First-principles data

crystal	case	theory	remark	quadrupole coupling C_Q of ¹⁷O [MHz]
amorphous indium gallium zinc oxide with an atomic ratio of In:Ga:Zn = 2:1:1	O atom (bonded to 2 In and 2 Zn; 3.20 Å from the defect) at an O vacancy holding one H (charge +1; as H on metal; the missing O was bonded to 2 In and 2 Zn; nearest metals Zn at 2.0 Å, In at 2.2 Å, In at 2.2 Å, Zn at 2.5 Å and Zn at 3.5 Å)	HSE06 on r2SCAN geometries	such values missed their lab check; a learned potential made the glass	-4.18